DFT results

When a β-Ga₂O₃(010) slab in vacuum (10 cation layers, bulk space group C2/m) (indexed on a 12.2 × 3.0 × 5.8 Å cell, with 4 H2O taken up on each face per 69 Å² cell) is calculated with LDA on r2SCAN+rVV10 geometries (remark: not checked against measurements), the energy relative to the bulk β (C2/m) phase and free H2O at 0 K is -42.6 meV per cation.